* Li2BaO2 (P-3m1): BEEF-vdW volume 14.2 Å³/atom
* SnSTe (C2/m), biaxial ε_∥ = +1.6%, (100) plane: DFT-LDA volume 27.0 Å³/atom